Compound & Space group & Case & Theory & Remark & Result \\
\hline
Mg-doped GaAs (F-43m, 8.1×10²⁰ cm⁻³, 3.7% of Ga sites substituted) & - & periodic array of neutral dopants, at the undoped r2SCAN lattice, no spin-orbit coupling & HSE06 on r²SCAN geometries & this method missed its lab check & calculated change in the band gap on doping (between the host-like band edges) -0.029 eV \\
wurtzite AlN & P63mc & Pb on Al's site, charge +1, no free-carrier scattering, 1e20 defects/cm³, averaged over directions & HSE06 (partly with r²SCAN force constants) + T-matrix and Boltzmann transport & the same calculation in r2SCAN missed its lab check on dopants that give free carriers; the defect's scattering is probably a little low; from a small supercell, whose images affect the defect strongly & lattice thermal conductivity at 300 K (free paths limited by boundaries to 20 nm) 29.3 W/(m K); lattice thermal conductivity at 300 K (free paths limited by boundaries to 100 nm) 60.0 W/(m K); lattice thermal conductivity at 300 K (free paths limited by boundaries to 1000 nm) 87.2 W/(m K) \\
amorphous In-Ga-Zn oxide (In:Ga:Zn = 2:1:3) & - & O atom (bonded to 1 Ga and 2 Zn; 2.95 Å from the defect) at an O vacancy holding one H (charge -1; as H on metal; the missing O was bonded to 2 In, 1 Ga and 1 Zn; nearest metals In at 2.1 Å, Zn at 2.1 Å, Ga at 2.1 Å, In at 2.2 Å and Zn at 3.3 Å) & LAK on r²SCAN geometries & such values missed their lab check; a learned potential made the glass; metals trap two of the electrons, and in HSE06 such forms are almost never as stable as charge +1; includes a lasting rearrangement of the glass & quadrupole coupling C_Q of ¹⁷O 2.19 MHz \\
gas-phase reaction InH2(NCO) → InH2 + NCO & - & - & a collision-limit estimate on ωB97M(2)//PBE0-D3(BJ) & not checked against measurements & log10 of an upper bound on the high-pressure rate constant in s⁻¹ (200 °C) -26.9; log10 of an upper bound on the high-pressure rate constant in s⁻¹ (300 °C) -19.1; log10 of an upper bound on the high-pressure rate constant in s⁻¹ (400 °C) -13.7 \\
the gas-phase ligand exchange YCl3 + Al(CH3)3 → Y(CH3)Cl2 + Al(CH3)2Cl & - & - & collision-limit rate theory on CCSD(T)//ωB97X-D3(BJ) & not checked against measurements; no saddle was found, and the real rate may be far lower; the pair may be trapped as a complex & log10 of an upper bound on the rate constant in cm³ molecule⁻¹ s⁻¹ (100 °C, high-pressure limit) -17.0; log10 of an upper bound on the rate constant in cm³ molecule⁻¹ s⁻¹ (200 °C, high-pressure limit) -15.0; log10 of an upper bound on the rate constant in cm³ molecule⁻¹ s⁻¹ (300 °C, high-pressure limit) -13.7; log10 of an upper bound on the rate constant in cm³ molecule⁻¹ s⁻¹ (400 °C, high-pressure limit) -12.8 \\
AlN (wurtzite), B content 16.7% of cation sites & - & (0001) film at +1% biaxial strain, one quasi-random Al40B8N48 cell, lowest unconstrained path found for polarization reversal in 48 formula units & HSE06 on r²SCAN+rVV10 geometries & not checked against measurements & switching barrier 73.9 meV per formula unit \\
Σ89 (994)[1-10] symmetric tilt grain boundary in bcc Ta & - & - & r2SCAN meta-GGA & may depend on the cell's size & shortest Ta-Ta distance 2.61 Å \\
an isolated pair of neutral Br and La atoms & - & lowest electronic state found, the interaction energy over the bare nuclei's repulsion & scalar-relativistic r²SCAN & not checked against measurements; r2SCAN's free La atom has a configuration that isn't the lowest in CCSD(T) & screening function (1.1 Å apart) 0.00622; screening function (1.2 Å apart) 0.00466; screening function (1.3 Å apart) 0.00347; screening function (1.4 Å apart) 0.00253; screening function (1.5 Å apart) 0.00182; screening function (1.6 Å apart) 0.00127 \\
HCl adsorbate on TiN(111) with a mixed O/O-H termination (2:1) that completely fills the next-layer N sites & - & coverage 1.08 per nm², intact & vdW-DF2 & not checked against measurements; an idealized termination & adsorption energy (negative if bound) -0.44 eV \\
gaseous GeH(NH2)2 & - & name: diamidohydridogermanium & binary-encounter-Bethe (BEB) theory on Hartree-Fock orbitals with an ωB97M-V threshold & not checked against measurements & peak total electron-impact ionization cross section 8.98 Å²; electron energy at the peak of the ionization cross section 70 eV \\
MoI4 adsorbed on the Si-terminated (10-11) surface of hexagonal MoSi2 & - & - & optB88-vdW//rev-vdW-DF2 & the same calculation in rev-vdW-DF2 missed its lab check; the surface itself rearranges & adsorption energy (negative if bound) -3.42 eV; formation energy (against Mo(s), HI(g) and H2(g)) -4.69 eV \\
reaction Ni(EtCp)2* → Ni(EtCp)* + (EtCp)* on Ni-terminated δ-Ni2Si(100) (axes b < a < c) & - & - & RPBE//rev-vdW-DF2 & this method puts whole depositions too far uphill & reaction energy (each species adsorbed separately) -1.74 eV \\
clean Co(0001) & - & reaction Hf(NMe2)4 → Hf(NMe2)3* + NMe2* (Hf(NMe2)4 = tetrakis(dimethylamido)hafnium) at a full inhibitor layer of aniline (bound by aniline → C6H6N* + ½ H2; 2.0 per nm²), less one molecule per cell,, 1.47 nm² cell, gas at 10 Pa & transition-state theory on optB88-vdW//r²SCAN+rVV10 & not checked against measurements; from a constrained structure, not a true saddle; the product can fall back, so it assumes a further step that takes 1 s; the top may be a constrained point on the way into the layer; with estimated vibrations & log10 of the net rate per site in s⁻¹, ignoring competing reactions (150 °C) 2.2; log10 of the net rate per site in s⁻¹, ignoring competing reactions (250 °C) -1.6; log10 of the net rate per site in s⁻¹, ignoring competing reactions (350 °C) -4.3 \\
Si2ON2 & Cmc21 & interstitial Co, with the pure elements as reservoirs & rev-vdW-DF2 with HSE06 band edges & a lower state may be missing; not checked against measurements & formation energy with Fermi level in mid gap 3.58 eV; most stable charge with Fermi level in mid gap 1 e \\
an O vacancy holding two H in amorphous In-Ga-Zn oxide (In:Ga:Zn = 4:2:3) & - & - & HSE06 hybrid DFT & a learned potential made the glass; not checked against measurements; in r2SCAN it would probably ionise first at some sites; a larger cell would probably lower r2SCAN's barrier at some sites & standard deviation over sites of the lowest single-hop barrier (charge 0, from two H on metals to one H on metal and a hydroxyl) 0.45 eV \\
oxygen vacancy in 3:1:2 amorphous In-Ga-Zn oxide (In:Ga:Zn cation ratio) & - & - & HISS & a learned potential made the glass; not checked against measurements & standard deviation over samples of the long-range migration barrier from the deepest site (charge +2) 0.29 eV \\
ZnO (hexagonal, P63mc) with 6.25% Sc occupancy on the Zn site (2.6×10²¹ cm⁻³) & - & periodic array of neutral dopants, at the undoped r2SCAN lattice, no spin-orbit coupling & TASK on r²SCAN geometries & not checked against measurements & band velocity relative to the undoped band's (corrected for the array's band folding, at the Fermi surface) 0.99; spectral weight kept by the unfolded band (at the Fermi surface) 96 %; share of the band on Sc (at the Fermi surface) 2.3 %; share of the band on the replaced atom before doping (at the Fermi surface) 2.7 % \\
a-HfO2 with an OH site density of 6.7 sites/nm² & - & tetrakis(ethylmethylamido)hafnium adsorbed on a full inhibitor layer of trimethoxy(propyl)silane (bound by Si(nPr)(OMe)3 + H* → SiC5H13O2* + CH4O; 2.5 per nm²), less one molecule per cell,, 1.19 nm² cell & transition-state theory on HSE06-D3(BJ)//r²SCAN+rVV10 & not checked against measurements; crowded by its periodic images; one patch of a glass that a learned potential made; with estimated vibrations & Arrhenius activation energy of molecular desorption (250 °C) 0.96 eV; log10 of the rate constant of molecular desorption in s⁻¹ (150 °C) 8.9; log10 of the rate constant of molecular desorption in s⁻¹ (250 °C) 11.2; log10 of the rate constant of molecular desorption in s⁻¹ (350 °C) 12.6 \\
the gas-phase oxidative addition RhCl(PF3) + N2H4 → Rh(NH2)2Cl(PF3) & - & - & PW6B95-D3(BJ) on a saddle from the learned potential OrbMol-v2 & not checked against measurements; DFT didn't confirm this saddle & transition-state electronic energy relative to the separated reactants (singlet path, step 2 of 2) -18.4 kJ/mol \\
Zr(NEtMe)4 adsorbed on Si(110), with one H on each top Si atom & - & coverage 0.60 per nm², intact & rev-vdW-DF2//r²SCAN+rVV10 & not checked against measurements & adsorption energy (negative if bound) -0.67 eV \\
clean Cu(111) & - & reaction C5H7O2* + H2O → Hacac + OH* at a full inhibitor layer of acetylacetone (enol) (bound by Hacac → C5H7O2* + ½ H2; 2.7 per nm²), 1.48 nm² cell & RPBE//r²SCAN+rVV10 & r2SCAN+rVV10 missed its lab check on layers' densities and losses; from a constrained structure, not a true saddle; includes a rearrangement of the surface & activation barrier (from the adsorbed state) 0.47 eV \\
fluorinated silica glass (SiOF) at 7 at.% F (simulated as Si36F8O68) & - & one Cl2 molecule, at one cell's lowest site, centred 3.03 Å from the nearest atom of the undisturbed glass, closest contact Cl to O 2.97 Å & PBE0-D3(BJ) on r²SCAN+rVV10 geometries & not checked against measurements; the glass is a bond-switching model & solution energy (from the free gas, negative if bound) -0.40 eV \\
perovskite SrHfO3 & - & stress-free, space group Pnma, pseudocubic axes a ≤ b ≤ c & DFT (PBEsol) & the same calculation in r2SCAN+rVV10 missed its lab check & soft-mode frequency along a 123 cm-1; soft-mode frequency along b 132 cm-1; soft-mode frequency along c 132 cm-1; soft-mode share of the ionic permittivity along a 0.26; soft-mode share of the ionic permittivity along b 0.11; soft-mode share of the ionic permittivity along c 0.11 \\
a-InGaZnO4 (cooling rate 3 K/ps) & - & O atom (bonded to 1 Ga and 2 Zn; 3.98 Å from the defect) at an O vacancy holding one H (charge +1; as H on metal; the missing O was bonded to 2 In and 1 Ga; nearest metals Ga at 1.8 Å, In at 2.0 Å, In at 2.4 Å, Zn at 3.2 Å and Zn at 3.3 Å) & r2SCAN meta-GGA & not checked against measurements; a learned potential made the glass; without the cell's charged background, about 0.2 eV higher per unit of positive charge; with the core hole its sign may differ & initial-state O 1s binding-energy shift (relative to its element's mean in the defect-free film) -0.48 eV; initial-state O 1s binding-energy shift (relative to the same atom without the defect) -0.04 eV \\
chlorine interstitial (Cl_i) in amorphous Ga2O3 & - & charge -1, as a chloride ion, with Cl bonded to Ga at 2.30 Å & r2SCAN meta-GGA & a learned potential made the glass & highest harmonic wavenumber of the defect's atoms, with the host held 259 cm-1; Bader charge of that Cl -0.65 e \\
aqueous cleavage of the Si-Si bond of Si(OH)3-SiH2CH3 (a cluster model of carbon-doped silicon) by OH⁻ & - & 3 further explicit waters, etchant at 1 mol/L, associative path & r²SCAN-D4/SMD//B3LYP-D4 & this method missed its lab check & Gibbs energy of the reactant complex relative to the separated reactants (25 °C) -15.9 kJ/mol; Gibbs energy of the first transition state relative to the separated reactants (Si-O forms, 25 °C) 30.0 kJ/mol; Gibbs energy of the intermediate relative to the separated reactants (adduct, 25 °C) 21.0 kJ/mol; Gibbs energy of the second transition state relative to the separated reactants (Si-Si breaks and H transfer, 25 °C) 42.6 kJ/mol; Gibbs energy of the product complex relative to the separated reactants (25 °C) -123.5 kJ/mol \\
dissociative electron capture by gaseous SiH(CF3) to form the SiH⁻ anion and neutral CF3 & - & - & r²SCAN-D4//ωB97X-D3(BJ) & not checked against measurements & thermochemical threshold energy at 0 K 1.32 eV \\
B-Ta2O5 & - & Si at the O position, on the 4e site with 2 Ta neighbours at a mean 1.91 Å & r2SCAN meta-GGA & - & unpaired electrons (charge +1) 1 \\
reaction HI* → H* + I* on Sc/Si-terminated ScSi(010) (axes c < a < b) & - & - & harmonic transition-state theory on RPBE//rev-vdW-DF2 & the saddle is mainly another motion than the bond's breaking & log10 of the forward rate constant in s⁻¹ (200 °C) 11.6; log10 of the forward rate constant in s⁻¹ (300 °C) 11.8; log10 of the forward rate constant in s⁻¹ (400 °C) 11.9; log10 of the reaction probability per collision from the gas (300 °C) -1.3 \\
rearranged F-containing amorphous SiO2 after adsorption of 2.8 HF/nm² & - & 1.45 nm² cell & r²SCAN+rVV10 & a rebuilt layer, which a real surface needn't reach; one patch of a glass that a learned potential made & mean Bader charge (added F bonded to 1 Si) -0.86 e; mean F-Si bond length (added F bonded to 1 Si) 1.570 Å \\
ZrSi2 & Cmcm & Zr on Si's site paired with one Si vacancy & r²SCAN + transition-state theory with r²SCAN vibrations & this method missed its lab check on diffusion in compounds; a lower path may exist & log10 of the defect's own diffusion coefficient in cm²/s at 300 °C (along b) -23.8 \\
amorphous mixed oxide of indium, gallium and zinc in the atomic proportions 4:1:1 & - & O atom (bonded to 2 In and 1 Ga; 3.83 Å from the defect) at interstitial H (charge -1; as H on metal; nearest metals In at 1.9 Å, In at 2.0 Å, Ga at 2.8 Å, In at 3.0 Å and In at 3.1 Å) & r2SCAN meta-GGA & such values missed their lab check; a learned potential made the glass; usually not the lowest form at this charge & quadrupole coupling C_Q of ¹⁷O 5.35 MHz; field-gradient asymmetry η 0.34 \\